Calculated properties

CH3O adsorbed on Mo(321) precovered with 1.8 acac per nm², 1.67 nm² cell, acac: acetylacetonate by rev-vdW-DF2 (remark: the layer has a lower arrangement that the search missed) → shortest O-Mo distance (adsorbate O, surface Mo) 2.06 Å, d(C–H) in the adsorbate 1.10 Å, d(C–O) in the adsorbate 1.43 Å